Cu self-diffusion along the coincidence interface of Cu(111) with Ti-terminated TiN(111), matched at 4:3 surface cells, rotated by 30°, TiN strained by -2.4% and -2.4% by RPBE (remark: the same calculation in r2SCAN missed its lab check; an idealized interface) → migration barrier of the Cu vacancy (along [-101]) 0.30 eV, migration barrier of the Cu vacancy (along [1-21]) 0.30 eV, migration barrier of the Cu self-interstitial (along [-101]) 0.05 eV, migration barrier of the Cu self-interstitial (along [1-21]) 0.05 eV